1. hexagonal RbLiCrO₄ in P6₃, Pt at the Li position, 1 in every 6 substituted: DD-r2SCANH calculated widest DOS gap near the Fermi level E_F 4.591 eV, calculated occupied-unoccupied gap 4.591 eV, total magnetic moment per cell 1 μ_B, largest atomic spin magnetic moment 0.946 μ_B
2. cubic SnHg₃S₄ in P4̄3m: LDA formation energy per atom -0.2 eV per atom
3. monoclinic K₂SrZn₂SeS₃ in Cm: GGA-PBEsol V/N 25 Å^3/atom
4. monoclinic MnGeCl₄ in C2/m: LDA largest atomic spin magnetic moment 4.768 μ_B
5. tetragonal ordered Mg₀.₂₅Cd₀.₇₅Te in I4̄2m: r²SCAN lattice parameter along the a axis 6.535 Å, lattice constant c 13.07 Å
6. Ba3Mg3Au6Zn2Cd in C2: LDA near-Fermi-level density of states (DOS, window half-width ≈ 0.4 eV) 0.457 states/eV per atom
7. orthorhombic Hf₂ZrN in Pnna, (110) slab, film thickness 9.4 Å: r²SCAN near-Fermi-level density of states (DOS, window half-width ≈ 0.2 eV) 0.755 states/eV per atom
8. Th2Pd2In in P4/mbm, neutral Th-on-In antisite, 30-atom cell: r²SCAN near-Fermi-level density of states (DOS, window half-width ≈ 0.4 eV) 0.749 states/eV per atom
9. rhombohedral BaThSb₂ in R3̄m, (112̄0) slab, film thickness 9.2 Å: HISS calculated minimum direct band gap 0.948 eV
10. InHBr in C2/m, (110) surface, 12.7 Å film: optB88-vdW (remark: doubtful: it includes the strain energy of another functional's geometry) γ_surf 0.2 J/m^2
11. Cu2CdGeTe4 in I-42m, Ti substituting for Cu, 1 in 8: PBEsol+DMFT long-time d-shell moment in the paramagnet (maximum over sites) 1.865 μ_B, max. instantaneous d moment 2.217 μ_B
12. tetragonal MnCoPd₆ in P4/mmm, neutral missing Co atom, 32-atom cell, μ_i = μ_i(pure element): PET-OMat-S (machine-learned potential) formation energy E_f 0.9 eV